Computed values

HfPt2S6 (#148), Bi_Hf, 1 in every 4 substituted | HLE17 | theoretical gap between filled and empty levels: 0.229 eV
post-perovskite magnesium metasilicate, As_Mg, 1 in every 6 substituted | DD-RSH-CAM | theoretical gap between filled and empty levels: 3.876 eV | net spin moment of the cell: 1 μB | largest spin moment on one atom: 0.269 μB
In3GaAs3Sb (R3m), Ge substituting for Ga, 1 in 4 | mBEEF | theoretical gap between filled and empty levels: 0.000 eV
AgCuHgSiSe4 (#82), In_Hg, 1 in every 4 substituted | DFT-LDA | theoretical gap between filled and empty levels: 0.000 eV
TlCuMnSe2 (#119), Bi_Mn, 1 in every 5 substituted | GGA-PBEsol (remark: not the ground state) | theoretical gap between filled and empty levels: 0.000 eV
cubic CsVF3, neutral F_i, 30-atom simulation cell | DD-r2SCANH | theoretical gap between filled and empty levels: 1.778 eV | net spin moment of the cell: 1 μB | largest spin moment on one atom: 2.503 μB
haydeeite (MgH6Cu3O6Cl2) | HSE06 hybrid DFT | theoretical gap between filled and empty levels: 3.789 eV | largest spin moment on one atom: 0.739 μB
Ag2CdGeTe4 (#121), Sb_Ge, 1 in every 4 substituted | HSE06 hybrid DFT | theoretical gap between filled and empty levels: 0.000 eV
MgZnO2 (P-4m2), neutral Mg vacancy, 32-atom cell | HISS | theoretical gap between filled and empty levels: 1.531 eV | net spin moment of the cell: 2 μB | largest spin moment on one atom: 0.483 μB
InSbTe2 (#160), As_Te (site 1 of 2), 1 in every 14 substituted | r2SCAN meta-GGA | theoretical gap between filled and empty levels: 0.000 eV
Hg7ZnTe8 (#38) | r2SCAN+D3(BJ)-ATM | theoretical gap between filled and empty levels: 0.000 eV
MgZr3O (#221) | HSE06 hybrid DFT | theoretical gap between filled and empty levels: 0.000 eV
Ga6PAs2Sb3 (#1) | vdW-DF3-opt2 | theoretical gap between filled and empty levels: 0.000 eV
Ga3P2As (#186), neutral V_As, 36-atom simulation cell | DFT-LDA | theoretical gap between filled and empty levels: 0.000 eV
K2SnTeO6 (#146), neutral V_K (site 2 of 2), 40-atom simulation cell | DSH | theoretical gap between filled and empty levels: 0.000 eV | net spin moment of the cell: 1 μB | largest spin moment on one atom: 0.163 μB
In7NiSe8 (Cm), middle pair | r2SCAN+rVV10 | theoretical gap between filled and empty levels: 0.000 eV
magnesium acetylide (#136), Mo_Mg, 1 in every 16 substituted | HSE06 hybrid DFT | theoretical gap between filled and empty levels: 1.574 eV | net spin moment of the cell: 2 μB | largest spin moment on one atom: 1.610 μB
SnGe6Si (#8) | GFN1-xTB (tight binding) | theoretical gap between filled and empty levels: 0.000 eV
GaAl6As7 (I-4m2), neutral H interstitial, 28-atom cell | HSE06 hybrid DFT | theoretical gap between filled and empty levels: 0.000 eV
wurtzite-derived Zn3MoN4, Si_N (site 2 of 3), 1 in every 16 substituted | BLYP | theoretical gap between filled and empty levels: 0.047 eV
BiIn2SbTe6 (#8), neutral Cu_i, 30-atom simulation cell | optB88-vdW | theoretical gap between filled and empty levels: 0.000 eV
Al3P2As (P3m1), Si substituting for As, 1 in 4 | HSE06 hybrid DFT | theoretical gap between filled and empty levels: 0.000 eV
Sn5Ge6Si5 (#1) | HSE03 | theoretical gap between filled and empty levels: 0.190 eV
Li4NbFe3O12 (P2) | DFT-LDA (remark: not the ground state) | theoretical gap between filled and empty levels: 0.033 eV